Computed values

| crystal | system | method | remark | log10 of the uptake rate on oxidised TiN over that on SiO$_2$ at 150 °C | log10 of the uptake rate on oxidised TiN over that on SiO$_2$ at 250 °C | log10 of the uptake rate on oxidised TiN over that on SiO$_2$ at 350 °C |
|---|---|---|---|---|---|---|
| TiN(111), with a full layer of O in the places of the next N, and H on one O in three versus amorphous SiO2 with 4.1 OH per nm² | initial uptake of trimethylaluminium with no inhibitor, precursor at 10 Pa | transition-state theory on r²SCAN+rVV10 (no better than guessing on published processes) | this method missed its lab check on sticking probabilities; first steps on ideal surfaces, not a film's selectivity; one patch of a glass that a learned potential made; the slab has a lower form; this approach missed its lab check on selectivity | 0.0 | 0.0 | 0.0 |